Calculated properties

Calculations on a neutral Ga-site vacancy (V$_{Ga}$) (site 5 of 8) in monoclinic Ga$_8$Te$_3$Se$_3$S$_2$ (#8) (32-atom supercell, referenced to the pure elements) with r²SCAN+D3(BJ) (remark: doubtful: it includes the strain energy of another functional's geometry) yield an energy of formation of 2.2 eV.
Calculations on a neutral Ba-site vacancy (V$_{Ba}$) (site 2 of 2) in rhombohedral Ba$_2$NiP (#160) (28-atom supercell, referenced to the pure elements) with MACE-MPA-0 (machine-learned potential) yield an energy of formation of 1.5 eV.
With r²SCAN+D3(BJ)-ATM, we obtain for a neutral Sn-site vacancy (V$_{Sn}$) in a sheet of SnPtS$_2$Se$_2$ (36-atom supercell, referenced to the pure elements) (remark: doubtful: it includes the strain energy of another functional's geometry) an energy of formation of 3.6 eV.
With PBEsol, we obtain for a neutral Rh-on-Ge antisite defect (Rh$_{Ge}$) in trigonal Rh$_2$Ga$_2$Ge (#164) (30-atom supercell, referenced to the pure elements) an energy of formation of 1.6 eV.
With HSE06, we obtain for a neutral K-site vacancy (V$_{K}$) (site 2 of 2) in trigonal K$_3$Nb$_2$BiO$_9$ (#164) (30-atom supercell, referenced to the pure elements) (remark: doubtful: it includes the strain energy of another functional's geometry) an energy of formation of 5.3 eV.
With HSE06, we obtain for a neutral O-site vacancy (V$_{O}$) (site 1 of 2) in monoclinic HCrO$_2$ (#9) (32-atom supercell, referenced to the pure elements) (remark: doubtful: it includes the strain energy of another functional's geometry) an energy of formation of 4.4 eV.
Calculations on a neutral In-on-Sb antisite defect (In$_{Sb}$) (site 2 of 2) in tetragonal ordered InAs$_{0.25}$Sb$_{0.75}$ (#121) (32-atom supercell, referenced to the pure elements) with SG4 (remark: doubtful: the k-mesh, or the interpolation on it, may be too coarse) yield an energy of formation of 1.0 eV.
Calculations on a neutral Ag interstitial in Au12AgZn3 (P4/mmm) (32-atom cell, from the pure elements) with BEEF-vdW (remark: doubtful: it includes the strain energy of another functional's geometry) yield an energy of formation of 3.6 eV.
With PET-MAD-S 1.6 (machine-learned potential), we obtain for neutral H at an interstitial site (H$_{i}$) in triclinic LaAu$_{10}$Ag$_2$ (#2) (26-atom supercell, referenced to the pure elements) an energy of formation of 0.6 eV.
Calculations on a neutral Mg-site vacancy (V$_{Mg}$) in trigonal CaMgCu (#157) (27-atom supercell, referenced to the pure elements) with LDA (remark: doubtful: it includes the strain energy of another functional's geometry) yield an energy of formation of 1.3 eV.
With PBEsol, we obtain for a neutral Y vacancy (next to 3 P and 3 S) in Y8P3S4 (C2/m) (30-atom cell, from the pure elements) (remark: doubtful) an energy of formation of 3.8 eV.
With PBEsol, we obtain for neutral C at an interstitial site (C$_{i}$) in cubic Sc$_2$AgGa (#225) (32-atom supercell, referenced to the pure elements) an energy of formation of 0.4 eV.
Calculations on a neutral Cu interstitial in In2Ga3N5 (I-4m2) (50-atom cell, from the pure elements) with r2SCAN yield an energy of formation of 3.8 eV.
With HSE06, we obtain for a neutral Ca vacancy (site 1 of 2) in Ca2Au2PSb (P3m1) (24-atom cell, from the pure elements) (remark: doubtful: it includes the strain energy of another functional's geometry) an energy of formation of 3.3 eV.
Calculations on a neutral S-site vacancy (V$_{S}$) (next to 1 Cd and 3 Zn) in orthorhombic CdZn$_2$S$_3$ (#44) (30-atom supercell, referenced to the pure elements) with HSE06 (remark: doubtful: it includes the strain energy of another functional's geometry) yield an energy of formation of 3.5 eV.
Calculations on a neutral La-on-Mg antisite defect (La$_{Mg}$) in tetragonal MgLaGa$_2$Al (#119) (25-atom supercell, referenced to the pure elements) with r2SCAN yield an energy of formation of 1.4 eV.
Calculations on a neutral Ni vacancy in SrMnNiGe2 (I-4m2) (25-atom cell, from the pure elements) with MACE-MPA-0 (machine-learned potential) yield an energy of formation of 1.3 eV.
Calculations on a neutral La-on-Sr antisite defect (La$_{Sr}$) in triclinic SrLaCuTe$_3$ (#2) (36-atom supercell, referenced to the pure elements) with r2SCAN yield an energy of formation of 0.3 eV.
Calculations on a neutral Sb-site vacancy (V$_{Sb}$) in tetragonal ordered InAs$_{0.75}$Sb$_{0.25}$ (#121) (32-atom supercell, referenced to the pure elements) with MACE-MPA-0 (machine-learned potential) yield an energy of formation of 1.7 eV.
With optB86b-vdW, we obtain for a neutral Se-on-Pb antisite defect (Se$_{Pb}$) (site 4 of 4) in triclinic ordered PbS$_{0.625}$Se$_{0.375}$ (#2) (32-atom supercell, referenced to the pure elements) (remark: doubtful: it includes the strain energy of another functional's geometry) an energy of formation of 2.4 eV.
With PBEsol, we obtain for a neutral Mo-on-Ir antisite defect (Mo$_{Ir}$) in orthorhombic WMoRu$_4$Ir$_2$ (#38) (32-atom supercell, referenced to the pure elements) an energy of formation of 1.1 eV.
With PET-OMat-S (machine-learned potential), we obtain for a neutral In-site vacancy (V$_{In}$) in rhombohedral Sc$_4$IrCu$_2$In (#166) (32-atom supercell, referenced to the pure elements) an energy of formation of 1.6 eV.
With MACE-MPA-0+D3(BJ) (machine-learned potential), we obtain for a neutral Ge-site vacancy (V$_{Ge}$) in cubic PtGeTe (#198) (24-atom supercell, referenced to the pure elements) an energy of formation of 2.5 eV.
Calculations on a neutral Se-on-Ag antisite in Y4AgSeS2 (P2/m) (32-atom cell, from the pure elements) with SOGGA11 (remark: doubtful: it includes the strain energy of another functional's geometry) yield an energy of formation of -3.9 eV.